Computed values

formula & case & functional & electron affinity [eV] \\
\hline
silicon disulfide & sheet, 2L, θ = 180°, S atop S & PBEsol+D3(BJ) & 5.11 \\